compound, case, theory, remark, result
BeCu contact to α-Ga2O3(0001), -, DFT-r2SCAN, -, interface energy -2.99 J/m²
orthorhombic V3B4(112) on top of orthorhombic Ag2GeS3(100), -, r2SCAN+rVV10 with HSE06 band edges, this method failed a lab check: a barrier's change between two metals on one substrate, electron barrier 1.05 eV; hole barrier 0.57 eV
"K as an interstitial at the interface of SiO2 on Si(001), graded model", 0.42×10¹⁴ per cm², DFT-r2SCAN, an idealized interface; this method failed its lab check, segregation energy (from the interior of Si) -6.24 eV
Ti3Cu4 contact to ZnS(110), -, r2SCAN with HSE06 band edges, this method failed its lab check, electron barrier 0.47 eV; hole barrier 2.89 eV
substitutional V on the Si site at the 4H-SiC(0001)/SiO2 interface, 1.74×10¹⁴ atoms/cm², DFT-HSE06, an idealized interface; this method failed its lab check, segregation energy (from the interior of 4H-SiC) -0.84 eV; potential step from the dopant (rise of SiO2's bands against SiC's) -0.17 eV
P63/mmc MnAs(10-10) on Pm-3m YPd3(100), -, r2SCAN+rVV10, -, work of separation 2.58 J/m²; shortest distance across 2.38 Å; contact potential 0.10 eV
crystalline MoOs on amorphous ZrO2 with 2 O/nm² between them, -, DFT-r2SCAN, a learned potential made the glass, work function of the parted electrode 4.962 eV; unrelaxed work of separation 2.814 J/m²
tetragonal MoB(001)/tetragonal Fe2B(001), -, r2SCAN+rVV10, -, work of separation 6.17 J/m²; shortest distance across 1.84 Å; contact potential -0.58 eV
Ag(001)/C-terminated MoC(0001) interface, -, r2SCAN+rVV10, -, work of separation 2.74 J/m²; work of adhesion (at most twice the metal's surface energy) 2.59 J/m²; contact angle 0 degrees; spacing 1.68 Å
"crystalline CrNb gate electrode on Al2O3, with 7 O/nm² at the interface", -, DFT-r2SCAN, a learned potential made the glass, work function of the parted electrode 4.713 eV; unrelaxed work of separation 2.730 J/m²
Zn contact to AlN(0001), -, r2SCAN with HSE06 band edges, this method failed its lab check, electron barrier 2.12 eV; hole barrier 3.48 eV
Cl interstitial at the graded Si(110)/SiO2 interface, 1.59×10¹⁴ atoms/cm², DFT-HSE06, a lone dopant may differ; an idealized interface; this method failed its lab check, segregation energy (from the interior of Si) -2.73 eV; potential step from the dopant (rise of SiO2's bands against Si's) 0.25 eV
cubic Na2Se(111)/hexagonal CdSe(10-10) heterojunction, -, r2SCAN+rVV10 with HSE06 band edges, -, valence offset (film less substrate) -0.51 eV; conduction offset (film less substrate) 0.98 eV
"Zr in place of Co at the interface of CoSi2(111) on Si(111), type B", 1.95×10¹⁴ per cm², DFT-HSE06, another sort of site lies lower; a lone dopant may differ; an idealized interface; the same calculation in r2SCAN failed its lab check, electron barrier 0.71 eV; hole barrier 0.45 eV
Sn(100)/Si2N2O(010) interface, -, r2SCAN+rVV10, -, spacing 2.26 Å
two-layer CrCu2S4 slab, -, r2SCAN+rVV10, this method failed a lab check: work of separation, work of separation 0.327 J/m²